## VPt₁₂Au₃ (space group P4/mmm, No. 123), neutral vacancy on the Au sublattice (site 2 of 2), 32-atom cell
DFT-r2SCAN results
mean outward NN displacement Δr around the defect: -0.066 Å
largest displacement of a host atom: 0.113 Å

## TaSnS₃Se (space group P3m1, No. 156), neutral vacancy on the Se sublattice, 24-atom cell
r2SCAN+D3(BJ) results
mean outward NN displacement Δr around the defect: 0.364 Å
largest displacement of a host atom: 0.416 Å

## Zr₄GaC₃ (space group P6₃/mmc, No. 194), neutral Ga on the Zr site (6-fold site), 48-atom cell
DFT-r2SCAN results
mean outward NN displacement Δr around the defect: 0.024 Å
largest displacement of a host atom: 0.072 Å

## Sr₂Pd₄Ge₃Si (space group P4̄m2, No. 115), neutral vacancy on the Ge sublattice (5-fold site), 30-atom cell
DFT-r2SCAN results
mean outward NN displacement Δr around the defect: 0.138 Å
largest displacement of a host atom: 0.442 Å

## CeAl₂Ge₂ (space group P3̄m1, No. 164), neutral vacancy on the Al sublattice, 30-atom cell
DFT-PBEsol results
mean outward NN displacement Δr around the defect: -0.016 Å
largest displacement of a host atom: 0.172 Å

## Mg₃WPt₁₂ (space group P4/mmm, No. 123), neutral vacancy on the Pt sublattice (site 2 of 5), 32-atom cell
DFT-r2SCAN results
mean outward NN displacement Δr around the defect: -0.064 Å
largest displacement of a host atom: 0.102 Å

## In2Al5P4As3 (space group R3m), neutral P-on-Al antisite (site 1 of 5), 42-atom cell
DFT-r2SCAN results
mean outward NN displacement Δr around the defect: 0.033 Å
largest displacement of a host atom: 0.139 Å

## Rb₂Mo₃As₃ (space group P6̄m2, No. 187), neutral vacancy on the Mo sublattice (site 2 of 2), 32-atom cell
DFT-r2SCAN results
mean outward NN displacement Δr around the defect: -0.072 Å
largest displacement of a host atom: 0.387 Å

## CaAuZn2Ge (space group I4mm), neutral Au vacancy, 25-atom cell
DFT-r2SCAN results
mean outward NN displacement Δr around the defect: -0.102 Å
largest displacement of a host atom: 0.140 Å

## ZrOsAs (space group P31m), neutral Zr-on-Os antisite, 27-atom cell
DFT-r2SCAN results
mean outward NN displacement Δr around the defect: 0.055 Å
largest displacement of a host atom: 0.372 Å

## Sc₃BC₃ (space group P4/mmm, No. 123), neutral vacancy on the C sublattice (next to 6 Sc), 28-atom cell
DFT-r2SCAN results
mean outward NN displacement Δr around the defect: 0.095 Å
largest displacement of a host atom: 0.106 Å

## Ga₃Al₃P₅As (space group P2, No. 3), neutral As on the P site (site 3 of 3), 24-atom cell
DFT-r2SCAN results
mean outward NN displacement Δr around the defect: 0.054 Å
largest displacement of a host atom: 0.059 Å

## NbWMo2Si8 (space group P4/mmm), neutral Si vacancy (next to 4 Mo, 1 Nb and 5 Si), 48-atom cell
DFT-r2SCAN results
mean outward NN displacement Δr around the defect: 0.005 Å
largest displacement of a host atom: 0.112 Å

## Ti2TaW3N6 (space group Pmm2), neutral Ta-on-W antisite (site 2 of 2), 24-atom cell
DFT-r2SCAN results
mean outward NN displacement Δr around the defect: 0.018 Å
largest displacement of a host atom: 0.027 Å

## Hf₃Te (space group P1, No. 1), neutral vacancy on the Te sublattice, 32-atom cell
DFT-r2SCAN results
mean outward NN displacement Δr around the defect: -0.148 Å
largest displacement of a host atom: 0.565 Å

## In₃BiTe₄ (space group I4/mmm, No. 139), neutral In on the Te site (next to 2 Bi and 4 In), 32-atom cell
DFT-r2SCAN results
mean outward NN displacement Δr around the defect: -0.078 Å
largest displacement of a host atom: 0.128 Å